{"compound": "tetragonal VIr4Ni3", "space_group": "I4/mmm, #139", "method": "HSEsol", "average volume per atom [Å^3/atom]": 12.2}
{"compound": "triclinic Ta2SnSi3C6", "space_group": "P1, #1", "method": "HSE06", "average volume per atom [Å^3/atom]": 12.7}
{"compound": "K2SiH6", "space_group": "Fm-3m", "method": "PET-MAD-S 1.6 (machine-learned potential)", "bulk modulus B0 [GPa]": 21}
{"compound": "fcc argon", "expt.": "band gap = 14.2 eV (fcc)", "method": "MS-PBEl", "calculated energy gap [eV]": 9.63}
{"compound": "cubic Sr3MgO4", "space_group": "Pm-3m, #221", "method": "GW (G₀W₀@r²SCAN)", "calculated energy gap [eV]": 4.03}
{"compound": "V4WIr5", "space_group": "P4/mmm", "method": "MACE-MPA-0 (machine-learned potential)", "bulk modulus B0 [GPa]": 270}
{"compound": "BaCaPd2Si2", "space_group": "P4mm", "method": "MACE-MPA-0 (machine-learned potential)", "lowest ω_opt(Γ) (< 0 if imaginary) [cm-1]": 19.54}
{"compound": "monoclinic Ni2AgCu5", "space_group": "C2/m, #12", "system": "(010) biaxial strain, ε = -1%", "method": "HISS", "calculated energy gap [eV]": 0.00}
{"compound": "trigonal Cd6Ag2Ga", "space_group": "P-3m1, #164", "method": "AM05", "average DOS within approximately ±0.2 eV of the Fermi level [states/eV per atom]": 0.290}
{"compound": "trigonal Si4GeSn3", "space_group": "P3m1, #156", "system": "(0001) biaxial strain, ε = -0.8%", "method": "PBEsol", "average DOS within approximately ±0.2 eV of the Fermi level [states/eV per atom]": 0.033, "strain-induced change in total energy [meV atom⁻¹]": 1.636, "direction-averaged in-plane stress σip (positive for tension) [GPa]": -1.231}
{"compound": "trigonal NbSn4S8Se2", "space_group": "P3m1, #156", "method": "BEEF-vdW", "average DOS within approximately ±0.4 eV of the Fermi level [states/eV per atom]": 0.168}
{"compound": "BaHfN2", "space_group": "P4/nmm", "method": "PBEsol", "bulk modulus B0 [GPa]": 115}